Simulation summary

Within r²SCAN, Cs$_2$TeBrClF$_4$ (P$\bar{1}$, #2) is found to have a volume of 28 Å³ per atom.

The (121) surface of Sr10Ca2Ga4Al10O32Te (I-4) was studied in r²SCAN (remark: may be polar), where its surface energy equals 1.1 J/m².

Ba2Ge3Si (R32) was studied in HSE06, where its theoretical least direct gap equals 0.47 eV.

Ti9N11 (P4/mmm) was studied in r²SCAN, where its density equals 4.91 g/cm³, its energy above competing phases equals 81 meV/atom, its cohesive energy equals 6.45 eV/atom and its states at Fermi level equals 0.44 per eV per atom.

CsRbAl$_2$Te$_4$ (C2/c, #15) was studied in HSE06, where its theoretical band gap equals 2.9 eV.

Within r²SCAN, NaRh$_4$Ga$_2$Bi$_2$ (P4/mmm, #123) is found to have a shear modulus of 23 GPa and a Young's modulus of 61 GPa.

Cs$_5$Na$_{13}$(BO$_3$)$_6$ (P1, #1) was studied in r²SCAN, where its density equals 3.69 g/cm³ and its cohesive energy equals 4.64 eV/atom.

Within r²SCAN, Y$_3$BiO$_6$(110) (Ia$\bar{3}$, #206) is found to have a surface energy of 1.0 J/m².

Within r²SCAN, elpasolite Cs$_2$KAlF$_6$ (Fm$\bar{3}$m, #225) is found to have a volume of 17 Å³ per atom.

grossite (CA2) was studied in HSE06, where its theoretical band gap equals 5.8 eV.

Within HSE06, TlLu7Ge4O20 (Pc) is found to have a theoretical band gap with spin-orbit coupling of 3.79 eV.

Within r²SCAN, Ca3Dy2O6 (C2/m) is found to have a formation energy of -3.4 eV per atom.